First-principles data

Q: What does RPBE//r2SCAN+rVV10 give for the etch step (*Si)2(*SiBr)SiBr + HBr(g) → (*Si)2SiBr2 + *SiHBr (HBr breaking the Si-Si dimer bond) on dimer-reconstructed Si(100)-(2×1) surface with each dimer atom capped by one Br (surface area of 1.18 nm² per cell) (remark: not checked against measurements)?
A: The adsorption energy before reaction (negative if bound) is 0.06 eV and the reaction energy (from the separated reactants to the product) is 1.51 eV.